Simulation summary

formula & space group & system & functional & remark & theoretical band gap [eV] \\
\hline
monoclinic TeAsI & C2/m & - & MGGAC & - & 0.95 \\
triclinic BiPTe2S4 & P1 & at a pressure of 2 GPa & DFT-HSE06 & doubtful: the cells may differ in a second way, such as a distortion that only some of them made, so their differences needn't come from the stated change & 1.43 \\
monoclinic C6H11F6N2P & P2_1/c & at a pressure of 2 GPa & r2SCAN+rVV10 & - & 5.10 \\
monoclinic C10Br8 & P2_1/c & - & HSE03+SOC & - & 2.62 \\
monoclinic La4IrO7 & C2/m & -4.5% strain applied along the [010] axis & DFT-PBEsol & - & 0.00 \\
BAl2N2As & P3m1 & - & HSE12s & - & 1.40 \\
LaTaO4 & Cmc21 & -3% uniaxial strain along [100] & DFT-PBEsol & - & 3.69 \\
In2Al4As5Sb & P3m1 & - & rSCAN & - & 0.83 \\
hexagonal CuNiS2 & P6_3/mmc & - & vdW-DF & - & 0.00 \\
trigonal Hg2BeSeTe2 & P3m1 & - & DFT (LDA) & - & 0.00 \\
triclinic C17H10N5O8Se4 & P-1 & in the C17H10N5O8S4 lattice & rVV10 & - & 0.84 \\
C10H5F5Fe & P21/m & at 1 GPa & HSE06+D3 & - & 4.80 \\